crystal & system & functional & remark & result \\
\hline
adsorbed RuO2 on Ru(0001) with preadsorbed CO at 7.9 per nm² & supercell area of 1.02 nm² & rev-vdW-DF2 & this method missed its lab check on clean surfaces & energy of adsorption (negative = exothermic) -4.55 eV; adsorption energy penalty vs. the clean surface (positive = weaker binding) 0.48 eV \\
HfF4 on clean β-Mo2N(001) & non-dissociative adsorption, θ = 0.69 nm⁻² & rev-vdW-DF2 & the same calculation in r2SCAN+rVV10 missed its lab check; the surface is metastable, as it has a lower form & adsorption energy, defined as E(adsorbate/surface) − E(surface) − E(free adsorbate) -2.41 eV \\
AlCl3 adsorbed on the clean Ni(100) surface & non-dissociative adsorption, θ = 1.04 nm⁻² & rev-vdW-DF2 & the same calculation in r2SCAN+rVV10 missed its lab check; counts from the monomer, though the vapour can be largely dimers; at best metastable, as a reacted form is lower in r2SCAN+rVV10 & adsorption energy, defined as E(adsorbate/surface) − E(surface) − E(free adsorbate) -2.17 eV \\
Hf(NEtMe)4 adsorbed on a free monolayer of h-BN & non-dissociative adsorption, θ = 0.74 nm⁻² & ωB97M-V//r2SCAN+rVV10 & not checked against measurements & adsorption energy, defined as E(adsorbate/surface) − E(surface) − E(free adsorbate) -0.88 eV \\
SiClF3 adsorbed on Ni/Si-terminated NiSi(111) & - & r2SCAN+rVV10//rev-vdW-DF2 & the same calculation in rev-vdW-DF2 missed its lab check & energy of adsorption (negative = exothermic) -0.32 eV; formation energy relative to HF(g), SiH4(g), HCl(g) and H2(g) -5.30 eV \\
GeMe4 adsorbed on α-cristobalite SiO2(101) with 4.9 single silanols per nm² & non-dissociative adsorption, θ = 0.61 nm⁻² & r2SCAN+rVV10 & this method missed its lab check & adsorption energy, defined as E(adsorbate/surface) − E(surface) − E(free adsorbate) -0.44 eV \\
HCl on the (111) surface of rhodium precovered with 6.0 chlorine atoms per nm² & supercell area of 1.01 nm² & r2SCAN+rVV10//rev-vdW-DF2 & the same calculation in rev-vdW-DF2 missed its lab check on clean surfaces; the slab's lower magnetic state isn't used & energy of adsorption (negative = exothermic) -0.61 eV; adsorption energy penalty vs. the clean surface (positive = weaker binding) -0.17 eV \\
H2O adsorbed on fluorinated α-Al2O3(0001), with 15.3 bridging F per nm² & coverage 0.73 per nm², intact & RPBE-D3//r2SCAN+rVV10 & not checked against measurements & adsorption energy, defined as E(adsorbate/surface) − E(surface) − E(free adsorbate) -0.11 eV \\
H2Se/Si(111):H, with each top-layer Si bonded to a single H & non-dissociative adsorption, θ = 0.87 nm⁻² & ωB97M-V//r2SCAN+rVV10 & not checked against measurements & adsorption energy, defined as E(adsorbate/surface) − E(surface) − E(free adsorbate) -0.15 eV \\
adsorbed OH on a bare monoclinic ZrO2 (-111) surface & non-dissociative adsorption, θ = 0.75 nm⁻² & HSE06-D3//r2SCAN+rVV10 & not checked against measurements & adsorption energy, defined as E(adsorbate/surface) − E(surface) − E(free adsorbate) -1.66 eV \\
SiCl2 adsorbed on Ir(111), with a quarter layer of O in fcc hollows (2×2) & coverage 0.98 per nm², intact & r2SCAN+rVV10 & not checked against measurements; a bond of the surface opens & adsorption energy, defined as E(adsorbate/surface) − E(surface) − E(free adsorbate) -4.42 eV \\
SiBr3I* on Si-terminated Mo3Si(110) & - & RPBE//rev-vdW-DF2 & the same calculation in rev-vdW-DF2 missed its lab check & energy of adsorption (negative = exothermic) 0.27 eV; formation energy relative to HBr(g), SiH4(g), HI(g) and H2(g) -2.28 eV \\
Mo(CO)6 adsorbed on Si0.5Ge0.5(100)-(2×1), with one H on each dimer atom & coverage 0.82 per nm², intact & rev-vdW-DF2//r2SCAN+rVV10 & not checked against measurements; one random arrangement of the alloy & adsorption energy, defined as E(adsorbate/surface) − E(surface) − E(free adsorbate) -0.36 eV \\
acetylacetone (enol) adsorbed on bare β-Ga2O3(010) & non-dissociative adsorption, θ = 0.73 nm⁻² & HSE06-D3//r2SCAN+rVV10 & the surface is metastable, as it has a lower form; at best metastable, as a reacted form is lower in r2SCAN+rVV10; a bond of the surface opens & adsorption energy, defined as E(adsorbate/surface) − E(surface) − E(free adsorbate) -2.32 eV \\
SiH2Cl2 on the bare p(2×2)-reconstructed Ge(100) surface with buckled dimers & non-dissociative adsorption, θ = 0.78 nm⁻² & ωB97M-V//r2SCAN+rVV10 & the same calculation in r2SCAN+rVV10 missed its lab check; at best metastable, as a reacted form is lower in r2SCAN+rVV10 & adsorption energy, defined as E(adsorbate/surface) − E(surface) − E(free adsorbate) -0.55 eV \\
SF6 precursor or gas species adsorbed on hydroxylated anatase TiO2(001), terminal OH site density 4.7/nm² & non-dissociative adsorption, θ = 0.78 nm⁻² & ωB97M-V//r2SCAN+rVV10 & not checked against measurements; the real surface's reconstruction is left out & adsorption energy, defined as E(adsorbate/surface) − E(surface) − E(free adsorbate) -0.31 eV \\
XeF2 on hydroxyl-covered monoclinic HfO2 (-111) with μ1-OH, bridging OH and H2O densities of 2.3, 2.3 and 2.3 nm⁻², respectively & non-dissociative adsorption, θ = 0.76 nm⁻² & HSE06-D3//r2SCAN+rVV10 & not checked against measurements; at best metastable, as a reacted form is lower in r2SCAN+rVV10 & adsorption energy, defined as E(adsorbate/surface) − E(surface) − E(free adsorbate) -0.58 eV \\
NH3 adsorbate on a clean TaC(100) substrate & non-dissociative adsorption, θ = 0.78 nm⁻² & RPBE & the same calculation in r2SCAN+rVV10 missed its lab check & adsorption energy, defined as E(adsorbate/surface) − E(surface) − E(free adsorbate) -0.67 eV \\
AlCl3 on clean β-Si3N4(0001) & non-dissociative adsorption, θ = 0.67 nm⁻² & RPA+rSE@PBEsol//r2SCAN+rVV10 & not checked against measurements; counts from the monomer, though the vapour can be largely dimers; the surface is metastable, as it has a lower form; at best metastable, as a reacted form is lower in r2SCAN+rVV10 & adsorption energy, defined as E(adsorbate/surface) − E(surface) − E(free adsorbate) -3.97 eV \\
PH3 adsorbate on bixbyite Y2O3(111) bearing 3.1 bridging F per nm² from fluorination & non-dissociative adsorption, θ = 0.52 nm⁻² & ωB97M-V//r2SCAN+rVV10 & not checked against measurements & adsorption energy, defined as E(adsorbate/surface) − E(surface) − E(free adsorbate) -0.58 eV \\
2,2,6,6-tetramethyl-3,5-heptanedione (enol) adsorbed on W(110), with half a layer of O in threefold hollows (2×1) & non-dissociative adsorption, θ = 0.59 nm⁻² & rev-vdW-DF2 & not checked against measurements & adsorption energy, defined as E(adsorbate/surface) − E(surface) − E(free adsorbate) -0.95 eV \\
TiCl4 on OH/H-terminated GaN(10-10), one OH per top Ga and one H per top N & non-dissociative adsorption, θ = 1.01 nm⁻² & ωB97M-V//r2SCAN+rVV10 & not checked against measurements & adsorption energy, defined as E(adsorbate/surface) − E(surface) − E(free adsorbate) -1.89 eV \\
AlEt3 adsorbed on amorphous InGaZnO4 with 6.9 OH per nm² & non-dissociative adsorption, θ = 0.86 nm⁻² & ωB97M-V//r2SCAN+rVV10 & not checked against measurements; one small patch, and a learned potential made the glass; counts from the monomer, though the vapour can be largely dimers; the surface is metastable, as it has a lower form; at best metastable, as a reacted form is lower in r2SCAN+rVV10 & adsorption energy, defined as E(adsorbate/surface) − E(surface) − E(free adsorbate) -2.05 eV \\
(benzene)(1,3-cyclohexadiene)ruthenium adsorbed on bare monoclinic WO3(001) & non-dissociative adsorption, θ = 0.92 nm⁻² & RPBE-D3//r2SCAN+rVV10 & not checked against measurements; the gap nearly closes, so it's sensitive to the cell and method & adsorption energy, defined as E(adsorbate/surface) − E(surface) − E(free adsorbate) -1.25 eV \\
thiophene adsorbed on diamond(100)-(2×1), with one H on each dimer atom & coverage 0.99 per nm², intact & ωB97M-V//r2SCAN+rVV10 & not checked against measurements & adsorption energy, defined as E(adsorbate/surface) − E(surface) − E(free adsorbate) -0.45 eV \\
Ru(EtCp)2 adsorbed on bare Mo(110) & non-dissociative adsorption, θ = 0.89 nm⁻² & r2SCAN+rVV10 & this method missed its lab check; partly dissociated, with a bond stretched by over 18% & adsorption energy, defined as E(adsorbate/surface) − E(surface) − E(free adsorbate) -3.07 eV \\
adsorbed CH3CH2CH3 on Si-terminated tetragonal MoSi2(112) & - & RPBE//rev-vdW-DF2 & the same calculation in rev-vdW-DF2 missed its lab check & energy of adsorption (negative = exothermic) 0.16 eV; formation energy (reference species: CH4(g), H2(g)) 1.76 eV \\
C6H6 adsorbate on (021)-oriented C49 TiSi2 terminated by its Si plane (lattice constants a < c < b) & - & rev-vdW-DF2 & this method missed its lab check & energy of adsorption (negative = exothermic) -0.49 eV; formation energy (reference species: CH4(g), H2(g)) 5.87 eV \\
CH3Cl adsorbed on Al/Ir-terminated IrAl(110) & - & RPBE//rev-vdW-DF2 & the same calculation in rev-vdW-DF2 missed its lab check & energy of adsorption (negative = exothermic) 0.16 eV; ΔE_form with CH4, HCl and H2 gases as the energy reference 1.10 eV \\
cyclo[CH2CH2CH2CH2CH2CH2CHCH] adsorbed on Cu(111) & - & optB88-vdW//rev-vdW-DF2 & the same calculation in rev-vdW-DF2 missed its lab check & energy of adsorption (negative = exothermic) -0.90 eV; formation energy (reference species: CH4(g), H2(g)) 5.92 eV \\
CH3CH2I adsorbed on Co(0001) & - & rev-vdW-DF2 & this method missed its lab check & energy of adsorption (negative = exothermic) -1.07 eV; ΔE_form with CH4, HI and H2 gases as the energy reference 0.16 eV \\
benzaldehyde adsorbed on bare Cu2O(111) & non-dissociative adsorption, θ = 0.81 nm⁻² & rev-vdW-DF2//r2SCAN+rVV10 & - & adsorption energy, defined as E(adsorbate/surface) − E(surface) − E(free adsorbate) -1.24 eV \\